First-principles data

In2Ga2STe2Se [Pm] | r²SCAN+rVV10 (remark: doubtful: it includes the strain energy of another functional's geometry) | excess enthalpy over a mechanical mixture of Pm In2Ga2SSe3 and Pm In2Ga2STe3 -3.456 meV atom⁻¹